First-principles data

According to PBEsol, In$_2$Bi$_2$S$_5$O in No. 1 ((010) plane strained biaxially by -0.75%) has a volume of 22.8 Å³ per atom.

At the r2SCAN level, Sr$_3$PCl$_3$ in No. 221 shows a volume of 31.3 Å³ per atom.

At the r2SCAN level, In$_2$ZnCu$_2$Se$_5$ in No. 8 shows a volume of 24.2 Å³ per atom.

According to r2SCAN+rVV10, PtTiTe$_4$ in No. 164 has a volume of 26.7 Å³ per atom.